DFT results

LaAsO3 (001) surface (#11), O-terminated, with As beneath, from the bulk band edges by DFT (r2SCAN) → IP 5.44 eV
FeBiCa2O6 (110) surface (#12), terminated by half a layer of Bi, with O beneath, from the bulk band edges by r²SCAN+U → IP 4.51 eV